Simulation summary

Calculations on H_i point defect near the interface of a-Al₂O₃ on a-InGaZnO₄ (site in a-InGaZnO₄ at 4.7 Å from interface no. 1, bound to 1 O in the +1 state and to 1 In plus 1 Zn in the -1 state) with HISS (remark: one site in one model; shallow levels aren't counted; includes a wider rearrangement of the stack) yield a stable charge state q for any EF in the a-InGaZnO₄ gap of 1 e. With DFT-HSE06, we obtain for an O vacancy with added H near the interface of amorphous SiO2 on amorphous InGaZnO4 (model 2) (6.4 Å into the amorphous InGaZnO4 from interface 2) (remark: one site in one model; shallow levels aren't counted; the passivant doesn't stay bonded at the defect; includes a wider rearrangement of the stack) a stable charge state q for any EF in the a-InGaZnO₄ gap of 3 e. With DFT-HSE06, we obtain for H_i point defect near the interface of a-HfO₂ on a-InGaZnO₄ (host a-InGaZnO₄, depth from interface 1: 1.9 Å, bonded neighbors: 1 O at q = +1, 1 O at q = -1) (remark: one site in one model; shallow levels aren't counted; its depth differs with its charge) a stable charge state q for any EF in the a-InGaZnO₄ gap of 1 e.